Formula  Symmetry  System  Method  Remark  Result  measured
Al1 B1 Ga3 N5  R3m, #160  -  r²SCAN+SOC  -  m_e* 0.26 m_0  -
Bi2 O6 Sr1  P-31m, #162  at 7.5 GPa  HSE06  -  calculated direct band gap 3.218 eV; hole effective mass (harmonic mean over directions) 3.854 m_0  -
Cd2 Hg2 S2 Se3 Zn1  Cm, #8  -  r2SCAN  -  atomic volume 26 Å³ per atom  -
Re1 S2 Te2 W1  Cm, #8  at 2 GPa  LDA  -  electronic density of states near the Fermi level (within about 0.4 eV) 0.224 states/eV per atom  -
Ni3 Sb1 Sn2  P4/mmm, #123  -  HSE06  doubtful: it includes the strain energy of another functional's geometry  E_f 0.0 eV atom⁻¹  -
B2 TiRu  Pm-3m, #221  -  LDA  -  R at 589 nm 62.51 %; n(589 nm) 5.753; k at 589 nm 3.971; n(193 nm) 0.743; k at 193 nm 2.768  -
YScCO  P63mc  -  SevenNet-l3i5 (machine-learned potential)  -  wavenumber of the lowest-lying optical phonon at the Brillouin zone centre (negative if imaginary) 70.67 cm^-1  -
Mo3 S2 Se2 Te2  Cm, #8  -  r²SCAN+rVV10  -  atomic volume 21 Å³ per atom  -
GeTiO3  P4mm  at 16 GPa  r2SCAN  -  atomic volume 11 Å³ per atom  -
Hf3AlN  Cmcm  -  HISS  -  calculated bandgap 0.0 eV  -
Ba4 Ga3 Si1  Pmm2, #25  -  LDA  doubtful: it includes the strain energy of another functional's geometry  E_f -0.4 eV atom⁻¹  -
Ba2 Pb1 Sr1 Te4  P2/m, #10  -  PBEsol  -  speed of sound (shear waves, polycrystal) 1.815 km/s; Debye temperature from elastic constants 178.5 K  -
Se1 Sn1  Pm-3m, #221  lattice parameters set to SnTe values  r2SCAN  -  average nearest-neighbor distance 3.363 angstrom; mean distance between the selenium site and the 8 closest atoms 3.363 angstrom  -
Mo4Cu3  Fmmm  -  PBEsol  -  wavenumber of the lowest-lying optical phonon at the Brillouin zone centre (negative if imaginary) 57.55 cm^-1  -
CsHgGaF6  P312  +4.5% shear strain between [11-20] and [1-100]  HSE06  -  calculated bandgap 5.2 eV  -
Mn1 Pb3 Ru4  I4/mmm, #139  (001) biaxial strain, ε_∥ = +1.6%, ε_⊥ = 0  PBEsol+DMFT  -  calculated bandgap 0.0 eV  -
Sn2HgZnS4  Cm  -  HSE06  -  calculated direct band gap 1.178 eV  -
Ge1 Pt2 Si1  P4/nmm, #129  -  PET-OMat-S (machine-learned potential)  without LO-TO splitting  highest-frequency Γ mode without LO–TO splitting 399 cm^-1  -
Zr3RuZn2  I4/mmm  I4/mmm order with 67% unlike pairs  AM05  -  electronic density of states near the Fermi level (within about 0.4 eV) 0.641 states/eV per atom  -
C2 Hf3 Pb1  P63/mmc, #194  -  r2SCAN  -  atomic volume 16 Å³ per atom  -
Ca1 H5 Ti1  Imma, #74  -  LDA  -  electronic density of states near the Fermi level (within about 0.4 eV) 0.375 states/eV per atom; largest local magnetic moment (spin contribution) 0.000 Bohr magnetons  -
Cu2MoCl6  R-3  -  rev-vdW-DF2  -  E_f -0.8 eV atom⁻¹  -
K2PdHg2Cl8  C2/m  -  r²SCAN+rVV10  doubtful  hole effective mass (harmonic mean over directions) 3.221 m_0  -
O3 Sb2  P21/m, #11  at 2 GPa  LDA (VWN)  -  calculated bandgap 2.7 eV  O3 Sb2 (senarmontite, Fd-3m) at ambient pressure: band gap = 4.2 eV
Co5 Ru1 W2  Amm2, #38  [010] axis strained uniaxially by +1.5%  PBEsol  -  electronic density of states near the Fermi level (within about 0.2 eV) 0.900 states/eV per atom; energy relative to the unstrained structure 3.392 meV atom⁻¹; uniaxial normal stress (compression negative) 6.057 GPa  -
Co1 Nb1 O6 Pb2  Fm-3m, #225  -  CAM-B3LYP  -  calculated direct band gap 6.411 eV  -
Ca1 Cu1 O2  P4/mmm, #123  applied [001]–[100] shear of +5.4%  BLYP  -  calculated bandgap 0.0 eV  unstrained Ca1 Cu1 O2 (P4/mmm): band gap = 1.5 eV
Co2 Cu1 Ni1  P21/m, #11  [100] axis strained uniaxially by -1.5%  PET-OMat-S (machine-learned potential)  -  atomic volume 11 Å³ per atom  -
MgHg7S4Se4  P3m1  -  r2SCAN  -  density ρ 7.079 g/cm^3; average nearest-neighbor distance 2.590 angstrom; unit-cell parameter a 4.263 angstrom; cell parameter along the c axis 27.91 angstrom; mean distance between the mercury site and the 4 closest atoms 2.625 angstrom  -
Sn2CdS3  I4/mmm  -  rVV10  -  atomic volume 24 Å³ per atom  -
Al2 As3 B1  Imm2, #44  applied [001]–[100] shear of +1.5%  PBEsol  -  calculated direct band gap 0.906 eV  -
Al5 Co6 Ti1  Cmmm, #65  -  HSEsol  -  electronic density of states near the Fermi level (within about 0.4 eV) 0.377 states/eV per atom  -